HSE06 run on periclase (MgO), cerium substitutional on magnesium, charge +2 finished: distance from Ce to O (the 6 nearest O) = 2.17 Å, stretching force constant between Ce and O (the 6 nearest O) = 8.7 eV/Å²